Computed values

| formula | symmetry | theory | remark | energy of mixing from AgZnGaS3 and AgZnInS3 in the Cm structure [meV/atom] |
|---|---|---|---|---|
| Ag2Zn2InGaS6 | P1 | HSE06 | doubtful: it includes the strain energy of another functional's geometry | 1.768 |